DFT results

Task: estimate the LAK on r²SCAN geometries result for an O atom (bonded to 3 Ga; 3.19 Å from the defect) (the lower in coupling of 2 such) at interstitial H (charge -1; as a hydroxyl; nearest metals Ga at 2.4 Å, Ga at 2.5 Å, Ga at 2.6 Å, Ga at 2.6 Å and Ga at 2.9 Å) in Ga2O3 in the amorphous state (remark: such values missed their lab check; a learned potential made the glass; metals trap two of the electrons; includes a lasting rearrangement of the glass).
Answer: ¹⁷O quadrupole coupling C_Q (eQV_zz/h) 2.77 MHz

Task: estimate the r²SCAN with a full core hole result for an O atom (neighbours Ga at 1.84 Å (which has 4 O), In at 2.12 Å (5 O), In at 2.12 Å (5 O)) in amorphous InGaZnO4 of low density (4.75 g/cm³) (defect-free, quenched sample 5, 1 eV broadening, energy scale calibrated to ZnO's measured peak) (remark: such values missed their lab check; a learned potential made the glass).
Answer: X-ray absorption onset E_onset at the O K edge (0.25 Mb criterion) 532.07 eV, normalized first moment of the O K-edge XAS spectrum over 528–548 eV 538.20 eV, O K-edge XAS peak position (1st of 2 peaks) 533.1 eV and E_peak (O K-edge XAS, 2nd of 2 peaks) 536.1 eV

Task: estimate the transition-state theory on r²SCAN+rVV10 result for one NH3 molecule in GeS2 in the amorphous state (at one cell's bottleneck, centred 2.59 Å from the nearest atom of the undisturbed glass, closest contact H to S 2.41 Å) (remark: not checked against measurements; a learned potential made the glass; one of the path's saddles is unconfirmed, so the barrier may be too low; a lower path may be missing; uncertain by an order of magnitude or more; a real film may be far more permeable).
Answer: log10 permeability coefficient (mol m⁻¹ s⁻¹ Pa⁻¹) for that cell at 200 °C, dilute gas -16.3 and log10 permeability coefficient (mol m⁻¹ s⁻¹ Pa⁻¹) for that cell at 400 °C, dilute gas -15.8

Q: What does r²SCAN give for a Ga atom (bonded to 4 O; 3.34 Å from the defect) at an O vacancy (charge +2; the missing O was bonded to 3 In and 1 Ga; nearest metals In at 2.1 Å, Ga at 2.4 Å, In at 2.5 Å, In at 2.7 Å and Ga at 3.3 Å) in indium gallium oxide (amorphous, 3 In per 1 Ga) (remark: such values missed their lab check; a learned potential made the glass)?
A: The gallium-71 quadrupolar coupling C_Q is 10.4 MHz and the quadrupole asymmetry parameter η is 0.53.

Q: What does r²SCAN+rVV10 give for a top Zr atom (originally bonded to 6 F) carrying 3 HCOO (the surface has 3 F fewer) on β-ZrF4(-111) (1.80 nm² cell)?
A: The net Bader charge on the Zr atom is 2.83 e, the total ligand charge from Bader analysis is -1.94 e, the Zr atom outward displacement is 0.19 Å, the length of the shortest bond between Zr and a surface atom is 2.03 Å and the CN of Zr to the surface (remaining bonds, excluding ligands) is 3.

Task: estimate the r²SCAN molecular dynamics result for one impact of a neutral 25 eV Kr atom on amorphous SiO2 with free OH at a surface density of 1.4 groups/nm² (incident along the normal, on a line that passes 0.34 Å from O 0.6 Å below the top and 1.46 Å from Si 1.2 Å below the top, slab at 0 K, depths below the host's highest atom, negative above it) (remark: the total energy wasn't well conserved; one trajectory, not a mean; a learned potential made the glass).
Answer: potential energy change at 59.7 fs 12.94 eV, potential energy change at 79.2 fs 14.06 eV, potential energy change at 149.7 fs 8.06 eV, potential energy change at 250.2 fs 10.53 eV, potential energy change at 398.7 fs 5.40 eV and potential energy change at 560.7 fs 3.78 eV

Task: estimate the ωB97M-V/SMD//B3LYP-D4 result for the oxidative attack of H2O2 on the In–As bond of the In(OH)2(H2O)–AsH2 cluster model of InAs in water (6 further explicit waters, etchant at 1 mol/L, multistep oxidation) (remark: this method missed its lab check; probably too high, as this functional overestimates saddles with a long O-O bond; includes the metal's uptake of water; the metal may hold too few waters).
Answer: TS2 free energy at 25 °C referenced to infinitely separated reactants (As-O bond making, In-As and O-O bond breaking, H transfer) 96.7 kJ/mol

Task: estimate the rev-vdW-DF2//r²SCAN+rVV10 result for the reaction O-H* + Sn(iPr)(NMe2)3 → O-Sn(iPr)(NMe2)2* + HNMe2 (first ligand exchange) on hydroxylated rutile SnO2(110), with 4.7 terminal OH and 4.7 bridging OH per nm² (1.29 nm² cell) (remark: not checked against measurements; sensitive to the slab's thickness).
Answer: adsorption energy before reaction (negative if bound) -1.07 eV and reaction energy at the most stable site found, from separated reactants to separated products -1.10 eV